Simulation summary

formula  space group  system  method  remark  result
amorphous indium-gallium oxide with a cation ratio of In:Ga = 1:1  -  -  r2SCAN  a learned potential made the glass  mean In-O bond length 2.178 Å; mean Ga-O bond length 1.901 Å; mean coordination number of In 5.52; mean coordination number of Ga 4.44; mean coordination number of O 3.32
hexagonal Lu2Ni12P7  P-6, #174  r2SCAN structure  r²SCAN + SOC + Boltzmann transport with a constant mean free path  the same calculation in r2SCAN missed its lab check; so anisotropic that a polycrystal's value can lie far from the mean  apparent carrier density from the size of the mean Hall coefficient at 295 K 1.67 ×10²² cm⁻³; Hall mobility at 295 K per nm of mean free path 1.31 cm²/(V s)
amorphous oxide with a metal composition of In:Ga:Zn = 4:2:3  -  Zn atom (bonded to 3 O; to 4 O without the defect; 2.37 Å from the defect) at an O vacancy holding one H (charge +1; as H on metal; the missing O was bonded to 1 In, 1 Ga and 1 Zn; nearest metals Ga at 1.8 Å, In at 2.1 Å, Zn at 2.4 Å, In at 3.2 Å and Zn at 3.3 Å)  r2SCAN  not checked against measurements; a learned potential made the glass; without the cell's charged background, about 0.2 eV higher per unit of positive charge; with the core hole its sign may differ  initial-state Zn 1s binding-energy shift (relative to its element's mean in the defect-free film) 0.55 eV; initial-state Zn 1s binding-energy shift (relative to the same atom without the defect) 0.94 eV
film of HfO2 on SiO2-covered Si(001)  -  O vacancy (charge 0; 2.2 Å into the amorphous SiO2 from the Si/SiO2 interface at the channel's lower face; nearest its centre are Si at 1.3 Å, Si at 1.3 Å and O at 2.1 Å) in a stack  PBEsol on HSE06 geometries  atoms' shifts narrowly missed their lab check; one small model of the interface  initial-state O 1s binding-energy shift caused by the defect (one atom 3.8 Å from the defect's centre) -0.01 eV
bare (110) face of molybdenum  -  tetrakis(dimethylamido)molybdenum adsorbed on a full inhibitor layer of (dimethylamino)trimethylsilane (bound by SiMe3(NMe2) → SiC5H14N* + ½ H2; 2.0 per nm²), less one molecule per cell,, 1.54 nm² cell  transition-state theory on rev-vdW-DF2//r²SCAN+rVV10  not checked against measurements; with estimated vibrations  Arrhenius activation energy of molecular desorption (250 °C) 2.72 eV; log10 of the rate constant of molecular desorption in s⁻¹ (150 °C) -10.1; log10 of the rate constant of molecular desorption in s⁻¹ (250 °C) -3.9; log10 of the rate constant of molecular desorption in s⁻¹ (350 °C) 0.3
dissociation of adsorbed Al(CH3)F into adsorbed Al(CH3) and F on the Al/Ir-terminated IrAl(110) surface  -  -  rev-vdW-DF2  this method puts whole depositions too far uphill  reaction energy (each species adsorbed separately) 0.84 eV
amorphous In-Ga-Zn oxide (In:Ga:Zn = 3:1:2)  -  Zn atom (bonded to 4 O at 1.89 to 2.39 Å), defect-free, quenched sample 3  HSE06 on r²SCAN geometries  such values missed their lab check; a learned potential made the glass  quadrupole coupling C_Q of ⁶⁷Zn 41.9 MHz
substrate-free ZrO2 film with a thickness of 6 cation layers, cut parallel to the (010) plane of the polar Pca21 crystal  -  polar axis c, with 1 NH3 taken up on each face per 27 Å² cell  one-shot HSE06 on r²SCAN+rVV10 orbitals and geometries  not checked against measurements; sensitive to the arrangement of H  change in ionisation energy from the bare film (from the bulk band edge, mean of both faces) -1.99 eV
O vacancy with added N near the amorphous Al2O3/amorphous InGa3Zn2O8 interface  -  0.7 Å into the amorphous Al2O3 from interface 1  TASK  one site in one model; one charge is only metastable; the glass itself may hold the carrier; includes a wider rearrangement of the stack; its depth differs with its charge; the same calculation in HSE06 missed its lab check  transition level above valence band of amorphous InGa3Zn2O8 (+3/+2) -0.66 eV
TiO2 in the rutile structure with Sb on 2 of the Ti sites and N on 2 of the O sites in 8 formula units  -  lowest arrangement found, stress-free, space group Imm2, the ideal rutile cell's axes a ≤ b, single domain at 0 K and fixed strain  LDA  the same calculation in r2SCAN+rVV10 missed its lab check; functionals disagree on whether it's polar; the cell is polar, so this may be a frozen ferroelectric's response; undoped rutile TiO2 comes out much too soft  mean static permittivity 152; static permittivity along a 199; static permittivity along b 199; static permittivity along c 58.1
6-atom Ti cluster on bare TiN(111), ending in Ti  -  lowest flat-lying form  PBEsol  the slab's magnetism may be an artefact  shortest Ti-Ti distance within the cluster 2.42 Å; shortest distance to a surface Ti atom 2.56 Å; net Hirshfeld spin moment on the cluster 0.0 μB; adhesion energy against the free cluster frozen in this shape (positive if bound) 17.95 eV
GaF3(01-12) at its fivefold site  -  ligand transfer F* + Al(CH3)3 → CH3* + AlF(CH3)2, which hands CH3 to a top Ga atom (originally bonded to 5 F), 2.01 nm² cell  r²SCAN+rVV10  -  length of the new C-Ga bond in the product 1.94 Å
TiSi2(111) surface reaction SiH4* → SiH3* + H* (C54 structure, Si-terminated slab, 10.3 at./nm² of preadsorbed Cl)  -  1.36 nm² cell  RPBE//rev-vdW-DF2  the surface itself rearranges; the layer rearranges into a lower form than its reference; the layer has a lower arrangement that the search missed; counts from the reactant's rearranged layer; the top may be too high, as its layer is in a higher form than the reactant's; may include a further rebuilding of the surface; the reactant is unbound in this method, so this means little  activation barrier from the adsorbed reactant 1.94 eV
TiN(001)/a-Al2O3/TiN(001) MIM structure with 5.2 added oxygen atoms per nm²  -  O atom (bonded to 1 Ti at 1.79 Å and 2 Al at 1.93 to 1.97 Å; 3.0 Å from the defect's centre; 1.9 Å into the amorphous Al2O3 from the electrode's outer plane) at O on N's site (in the electrode's outer plane) in a stack  PBEsol ΔSCF on r²SCAN geometries  atoms' shifts narrowly missed their lab check; one small model of the interface; the stack has a lower, rebuilt form; the shift's zero is unsure by a few tenths of an eV  core-level O 1s binding-energy shift (relative to the mean line 3 to 5.5 Å from the metal in the amorphous Al2O3 without the defect) -0.65 eV; initial-state part of the O 1s shift (relative to the mean line 3 to 5.5 Å from the metal in the amorphous Al2O3 without the defect) 0.55 eV; final-state (screening) part of the O 1s shift (relative to the mean line 3 to 5.5 Å from the metal in the amorphous Al2O3 without the defect) -1.20 eV
beta-gallia  C2/m, #12  Cr_{Ga}, on the Ga site with 6 O neighbours at a mean 2.00 Å, net spin 1 μB at charge +2 and 2 μB at charge +1, in a metastable form at charge +2  DD-r²SCAN  may be a broken-symmetry spin state; the carrier changes its orbital on the way; the host also self-traps holes; such barriers missed their lab check, and real ones can be far lower  Marcus capture barrier (hole capture at charge +1) 0.06 eV
layered hexagonal Ga0.75Sc0.25N alloyed with B (12.5% of the cation sublattice), flat layers imposed  -  stress-free, one quasi-random Ga30Sc12B6N48 cell  PBEsol  not checked against measurements  lattice constant a 3.283 Å; lattice constant c 4.796 Å